At the PBE level, a neutral vacant O site (Va_{O}) (next to 3 In and 1 Zn) in rhombohedral InGaZnO4 (space group R3m, no. 160) (28-atom cell, from the pure elements) (remark: doubtful: it includes the strain energy of another functional's geometry) shows a formation energy of 3.9 eV.
At the PET-OMat-S+D3(BJ) (machine-learned potential) level, a neutral Mo antisite on the W site (Mo_{W}) in trigonal ordered W0.5Mo0.5S0.5Se1.5 (space group P3m1, no. 156) (24-atom cell, from the pure elements) shows a formation energy of -0.4 eV.